Simulation summary

| Compound | Symmetry | Functional | Remark | Highest optical phonon frequency at Γ [1/cm] |
|---|---|---|---|---|
| Ti4B2SnPb | P2/m, no. 10 | MACE-MPA-0 (machine-learned potential) | without LO-TO splitting | 520 |